{"compound": "Zn2SSe", "space_group": "P3m1", "method": "DFT (r2SCAN)", "lowest zone-center optical phonon frequency (negative if imaginary) [cm^-1]": 62.73}
{"compound": "InAlSb2", "space_group": "R3m", "system": "+4.5% shear strain between [1-100] and [0001]", "method": "PBEsol+D3", "lowest zone-center optical phonon frequency (negative if imaginary) [cm^-1]": 36.23}
{"compound": "beta-Sn", "space_group": "I41/amd", "system": "-2.4% uniaxial strain along [110]", "method": "DFT (PBE)", "lowest zone-center optical phonon frequency (negative if imaginary) [cm^-1]": 44.57}
{"compound": "ZrSiC2", "space_group": "P-6m2", "method": "DFT (LDA)", "lowest zone-center optical phonon frequency (negative if imaginary) [cm^-1]": -382.0}
{"compound": "BaAg2Se2", "space_group": "I4/mmm", "method": "SevenNet-0 (machine-learned potential)", "lowest zone-center optical phonon frequency (negative if imaginary) [cm^-1]": 41.63}
{"compound": "beta-InSe", "system": "under biaxial strain of +0.5% in the (0001) plane", "method": "PBE+D3(BJ)", "lowest zone-center optical phonon frequency (negative if imaginary) [cm^-1]": 17.81}
{"compound": "HfTiO4", "space_group": "P21212", "method": "DFT (PBEsol)", "lowest zone-center optical phonon frequency (negative if imaginary) [cm^-1]": 110.5, "average high-frequency dielectric constant": 6.099, "n_avg (long-wavelength limit, mean over directions)": 2.470, "measured": "HfTiO4 (orthorhombic, Pbcn): refractive index = 2.08 (film, at 550 nm, as deposited, XPS Hf:Ti 0.48:0.52)"}
{"compound": "rutile TiO2", "space_group": "P42/mnm", "system": "under +1.8% shear between [110] and [001]", "method": "vdW-DF", "lowest zone-center optical phonon frequency (negative if imaginary) [cm^-1]": -138.4}